clean Ir(100) surface after uptake of 0.9 S atoms/nm², in-plane supercell area: 1.18 nm2 by r2SCAN+rVV10 => number of back bonds broken in the simulation cell 0
HfZrO4 [Pc], substitutional Mg impurity at the Hf site neighboring a substitutional W impurity at the Hf site (Mg_{Hf}–W_{Hf}), polar orthorhombic phase, Hf and Zr in alternate (001) planes, charge +1, spin 1/2, about C1 symmetry, nucleus: O with 2 Zr at 2.04 to 2.12 Å and 1 Hf at 2.16 Å, 2.8 Å from the atom with the most spin by r2SCAN on HSE06 geometries (remark: in a test radical the isotropic part was over 25% off the all-electron value) => ¹⁷O A_iso -6.35 MHz, A_dip(¹⁷O) (A∥ = A_iso + 2A_dip) -5.13 MHz